Simulation summary

| Crystal | Functional | Remark | Result |
|---|---|---|---|
| film of thorium monophosphide (100) [Fm-3m] on barium tungstate (001) [I4_1/a] | r²SCAN+rVV10 | - | minimum interfacial distance 2.41 angstrom; interface dipole potential 0.0619 eV |
| a-HfSiO4–barium monosilicide interface | r²SCAN with HSE06 band edges | a learned potential made the glass; doubtful | p-type Schottky barrier 5.14 eV |